| compound | system | theory | remark | reaction energy for dissociation at 0 K [eV] |
|---|---|---|---|---|
| loss of SH⁺ from gaseous TeCl(SH)⁺ to leave neutral TeCl | - | ωB97M-V//ωB97X-D3(BJ) | not checked against measurements | 3.97 |
| gas-phase fragmentation [As(O)H]⁺ (rearranged structure) → [AsO]⁺ + H | - | ωB97M-V//ωB97X-D3(BJ) | not checked against measurements | 2.77 |
| VCl3(SH)⁻(g) → VCl3(g) + SH⁻(g) | - | ωB97M-V//ωB97X-D3(BJ) | not checked against measurements; unsure, as CCSD(T) disagrees | 3.69 |
| gas-phase dissociation InF3(py)⁻ → InF3⁻ + pyridine | py: pyridine | ωB97M-V//ωB97X-D3(BJ) | not checked against measurements | 0.42 |
| gas-phase dissociation Me-amd⁺ (rearranged) → CH3NCCH3 + NMe⁺ (rearranged) | parent molecule: the neutral radical of the N,N'-dimethylacetamidinato ligand | ωB97M-V//ωB97X-D3(BJ) | not checked against measurements | 2.83 |
| gas-phase dissociation MoMe3⁺ → MoMe2⁺ + CH3 | - | ωB97M-V//ωB97X-D3(BJ) | not checked against measurements | 2.39 |
| gas-phase dissociation Se(OH)(OMe)⁺ → Se(OMe) + OH⁺ | - | ωB97M-V//ωB97X-D3(BJ) | not checked against measurements | 7.37 |
| gas-phase fragmentation [Se(CF3)Cl]⁺ → [SeCl]⁺ + CF3 | - | ωB97M-V//ωB97X-D3(BJ) | not checked against measurements | 2.24 |